Calculated properties

PBEsol gives RhPtCu3Al10 (Pm, monoclinic) a ΔH_f of -0.3 eV/atom.

PBE gives Ru3IrO8 (Cmmm, orthorhombic) (-1% biaxial strain parallel to (010)) a mean atomic volume of 11 Å³/atom.

PBEsol predicts that an ultrathin sheet of NbTeSe has an electronic density of states near the Fermi level (within about 0.2 eV) of 1.026 states/eV per atom and a mean in-plane stiffness (2D Young's modulus) of 71.34 N/m.

PBE predicts that WO3 (P-421m, tetragonal) (-1.2% biaxial strain parallel to (001)) (remark: doubtful) has a m_e* of 0.31 m_e. When unstrained WO3 (P21/c) is measured, the electron mass is 0.9 m_e (298 K, approximate value).